Formula & Space group & Case & Method & Result \\
\hline
LiNi12O13 & R-3 & u: 7.0, double counting: following, bands: r2scan, kelvin: 600, wavelength: 5000 & r2SCAN+DMFT at 600 K with U = 7 eV and no U on the anions, paramagnetic, from the conductivity under 0.5 eV & plasma energy ħω_p from σ1(ω) below 0.5 eV in dynamical mean-field theory 1.57 eV \\
Pt2SnSiSe2 & R3 & - & r2SCAN+rVV10 & magnetization M 0.00 μ_B/atom \\
Ar2CrF10 & R-3m & - & r2SCAN+rVV10 & magnetization M 0.00 μ_B/atom \\
Ag2CdSnSe3S & Cm & - & r2SCAN+rVV10 & G 12 GPa; Young's modulus (Y) 33 GPa \\